We ran RPBE on r2SCAN geometries on substitutional Re on the Ta site in amorphous Cu₅₀Ta₅₀ (unweighted average over sites) (remark: the same calculation in r2SCAN missed its lab check; a learned potential made the glass; only 1 site gave a value; sites were chosen for an easy hop of the host's atom) and found that its activation energy of the vacancy hop relative to Ta's own (barrier difference less binding) is 1.40 eV.